Computed values

Calculations on rutile-phase TiO₂ doped substitutionally with 1 Ga in place of Ti and interstitially with 1 H per 8 formula units (space group P1, lowest-energy configuration sampled, fully relaxed at zero pressure, a ≤ b in the parent rutile frame) with GGA-PBEsol (remark: the same calculation in PBEsol on the r2SCAN+rVV10 structure missed its lab check) yield an ε_∞ along a of 6.51, an ion-clamped dielectric constant along b of 6.57 and an optical dielectric constant along the c axis of 7.61.

With a collision-limit estimate on ωB97M(2)//PBE0-D3(BJ) with Lindemann falloff, we obtain for the gas-phase reaction SiCl3N(C(CH3)(NCH(CH3)2))(CH(CH3)2) → SiCl3N(C(CH3)(NCH(CH3)2))(CHCH3) + CH3 (remark: not checked against measurements) a log10 of the upper-bound first-order rate constant (s⁻¹) at 300 °C under 100 Pa of N₂ of -10.4.

With ωB97M-V/SMD//B3LYP-D4, we obtain for the reaction of SiF₃(N(SiH₃)₂) with H₂O in water to form SiF₃(OH) and SiH₃(NHSiH₃) (undissociated species, c = 1 mol/L, pure H2O as implicit solvent only) (remark: checked against only a few measurements) a ΔG_rxn at 25 °C of -38.2 kJ mol⁻¹ and a Δ_rE (electronic) of -18.8 kJ mol⁻¹.

With r²SCAN, we obtain for the Σ19 (331)[1-10] symmetric tilt grain boundary in L12 Al3Sc (remark: not checked against measurements) a W_sep of 1.96 J m⁻².

Calculations on an O atom (bonded to 2 Ga and 2 Zn; 3.30 Å from the defect) at an O vacancy (charge 0; the missing O was bonded to 1 Ga and 2 Zn; nearest metals Zn at 1.6 Å, Ga at 1.6 Å, Zn at 2.2 Å, Zn at 2.6 Å and Ga at 3.3 Å) in amorphous mixed oxide of indium, gallium and zinc in the atomic proportions 1:3:6 with r²SCAN (remark: such values missed their lab check; a learned potential made the glass; the sign means little, as η is near 1) yield a nuclear quadrupole coupling constant C_Q of ¹⁷O of -2.92 MHz and a quadrupole asymmetry parameter η of 0.92.

With r2SCAN+rVV10//PBE0-D3(BJ), we obtain for the gas-phase reaction Al(C2H5)2I → Al(C2H5) + CH3CH2I (remark: not checked against measurements) a ΔH_298K of reaction of 318.6 kJ mol⁻¹.

Calculations on one Li atom on free-standing monolayer h-BN with a single N vacancy with r2SCAN+rVV10 (remark: not checked against measurements) yield an E_a for penetration of the sheet from above, from the landing site of 2.97 eV and an energy barrier for penetration through the sheet from below, measured from the landing site of 2.97 eV.

With G₀W₀@r2SCAN + r2SCAN+rVV10 relaxation energies, we obtain for Au on Mo's site in 2H-MoS2 in P63/mmc (remark: spin-orbit coupling matters here, and is left out; less sure for a partly filled d or f shell; a charge may not be stable; a lower state may be missing; not converged with the cell's size; not checked against measurements) a (-/2-) double acceptor level above the valence band of 1.20 eV.

With r2SCAN+rVV10, we obtain for one He atom in hydrogenated amorphous silicon carbide (SiC:H) with 42% H (modelled as Si40C44H60) (at one cell's bottleneck, in a ring of 14 Si and 14 C atoms, centred 1.23 Å from the nearest atom of the undisturbed glass, closest contact He to H 1.78 Å, at the transition state) (remark: the glass is a bond-switching model) a net Bader charge of the helium atom of -0.03 e, a largest atomic displacement u_max (glass atoms only) of 0.69 Å and a strain energy of the glass network of 0.28 eV.

Calculations on the aqueous conversion of [WO(C6H4O2)(OH)2(H2O)] (distorted octahedral, singlet, ligand bound by 2 phenolic O) to [WO(C6H4O2)(OH)2] (square pyramidal, singlet, ligand bound by 2 phenolic O) (balanced by liquid water; ligand, in any protonation state: catecholate) with ωB97M-V/SMD//B3LYP-D4 with no outer waters (remark: not checked against measurements) yield a standard ΔG at 25 °C of 15.1 kJ mol⁻¹.

Calculations on Mo in place of one Rh atom 1.2 Å below the Rh(110) surface with RPBE on rescaled rev-vdW-DF2 geometries (remark: the same calculation in rev-vdW-DF2 missed its lab check on pure metals) yield a substitution energy E_sub (Mo on the Rh site, elemental solid reference states) of -1.11 eV and an energy of segregation from the corresponding site 5.2 Å deep to this site (negative if favorable) of -0.13 eV.

Calculations on the etch step *RuF3 + *F → RuF4(g) (the Ru is an adatom, and takes F from the terrace) on Ru(0001) with 1.0 F/nm² on the terrace (periodic surface cell, 1.01 nm² in area) with rev-vdW-DF2//r2SCAN+rVV10 (remark: not checked against measurements; the open-shell product is less sure) yield a ΔE to the separated products of 4.49 eV.

With transition-state theory on optB88-vdW//r2SCAN+rVV10, we obtain for the reaction O-[C3H9Si]* + Ru(EtCp)2 → O-Ru(EtCp)* + [C3H9Si]EtCp (Ru(EtCp)2 = bis(ethylcyclopentadienyl)ruthenium) at a full inhibitor layer of (diethylamino)trimethylsilane (bound by SiMe3(NEt2) + H* → SiC3H9* + C4H11N; 0.7 per nm²) on methylated a-SiO₂ slab modeling SiOCH, bearing 2.8 Si-CH₃ groups and 1.4 OH groups per nm² (in-plane cell area 1.45 nm², pressure of the gas 10 Pa) (remark: not checked against measurements; from a constrained structure, not a true saddle; one patch of a glass that a learned potential made; the slab may have a lower form; with estimated vibrations) a log10(k/s⁻¹) from the adsorbed state at 250 °C of -28.6.

Calculations on Ni(CO)₄/Al(CH₃)₂Cl/H₂ thermal ALD of NiAl (dosed in that order) on Al/Ni-terminated NiAl(110) (doses: 10 Pa for 2 s then 100 Pa for 10 s then 100 Pa for 10 s, with 5 s purges) with a mean-field microkinetic model on rev-vdW-DF2 (worse than guessing on published processes) (remark: this model missed its lab check; growth from the precursor alone may be false; the model has no sink for the precursor's carbon, so any that stays limits growth; unlimited, CVD-like growth from an endless supply of gas, off the film's composition, with solid C favoured) yield a net Al GPC at 100 °C of 0.0092 atoms/nm², a net Ni GPC at 100 °C of 4.4 atoms/nm², a net Al GPC at 200 °C of 1.2 atoms/nm² and a net Ni GPC at 200 °C of 570 atoms/nm².

With r2SCAN ΔSCF on r2SCAN+rVV10 geometries, we obtain for a Si atom (in ClH2Si; bonded to 2 H and Cl, and to O of the surface) of reacted SiH2Cl2 (split into ClH2Si (on O) and Cl (on Mo)) on O-covered Mo(110) (0.50 ML, threefold sites, 2×1) (surface coverage 0.89 nm⁻²) (remark: its lab check passed, but had no case like this; other products may be lower) a Si 2p3/2 core-electron binding energy (CEBE) from E_F on a scale anchored to one measured line of 102.20 eV.

With r2SCAN+rVV10, we obtain for AlEt3 adsorbed on bare W(110) (coverage 0.88 per nm², intact) (remark: at best metastable, as a reacted form is lower in r2SCAN+rVV10) a surface deformation energy of 0.21 eV, an adsorbate contribution to the deformation energy of 1.24 eV, an interaction term of the adsorption energy, with adsorbate and surface in their deformed geometries of -4.17 eV and a nonlocal dispersion contribution to the adsorption energy of -0.87 eV.